RPBE gives a (10-10) slab of In2Ti4ON (P-3m1) a hydrogen adsorption energy calculated with the RPBE functional of -0.28 eV, an OH adsorption energy (RPBE) of -1.14 eV and a RPBE-calculated ΔE_ads(H) − ΔE_ads(OH) of 0.86 eV.

RPBE predicts that a (100) slab of lautite (CuAsS) has a hydrogen adsorption energy calculated with the RPBE functional of 0.11 eV, an OH adsorption energy (RPBE) of 1.13 eV and a RPBE-calculated ΔE_ads(H) − ΔE_ads(OH) of -1.02 eV.

RPBE gives a (100) slab of antiperovskite InSc3N (Pm-3m) (slab: large) a hydrogen adsorption energy calculated with the RPBE functional of -0.75 eV, a nitrogen adsorption energy calculated with the RPBE functional of -2.97 eV and a difference in energy of adsorption (H minus N) at the GGA-RPBE level of 2.224 eV.

RPBE gives a (110) slab of Pt2Nb (Immm) a hydrogen adsorption energy calculated with the RPBE functional of -0.30 eV, a CH3 adsorption energy (RPBE) of 0.81 eV and a RPBE-calculated ΔE_ads(H) − ΔE_ads(CH3) of -1.11 eV.

RPBE predicts that the (110) surface of HfTiN2 (P4/mmm) has a hydrogen adsorption energy calculated with the RPBE functional of -0.22 eV, an OH adsorption energy (RPBE) of -1.576 eV and a RPBE-calculated ΔE_ads(H) − ΔE_ads(OH) of 1.36 eV.

RPBE predicts that a (010) slab of MnTi3B4 (Pmmm) (slab: large) has a hydrogen adsorption energy calculated with the RPBE functional of -1.159 eV.

RPBE gives Ga11ZnCo4 (P2/m) a hydrogen adsorption energy calculated with the RPBE functional of -0.28 eV.

RPBE gives the (010) surface of TiGeSi (Cmcm) a hydrogen adsorption energy calculated with the RPBE functional of 0.202 eV.

RPBE gives a (11-21) slab of Pt2CeB (P6222) a hydrogen adsorption energy calculated with the RPBE functional of -0.45 eV.

RPBE predicts that a (111) slab of Rh3Ge7 (Im-3m) (slab: large) has a hydrogen adsorption energy calculated with the RPBE functional of 0.07 eV, a CO adsorption energy (RPBE) of -1.05 eV and a RPBE-calculated ΔE_ads(H) − ΔE_ads(CO) of 1.12 eV.

RPBE gives a (11-21) slab of InAuPr (P-62m) a hydrogen adsorption energy calculated with the RPBE functional of -0.324 eV, a CO adsorption energy (RPBE) of -0.70 eV and a RPBE-calculated ΔE_ads(H) − ΔE_ads(CO) of 0.38 eV.

RPBE gives a (001) slab of IrNi2Nb (Cmcm) a hydrogen adsorption energy calculated with the RPBE functional of -0.56 eV.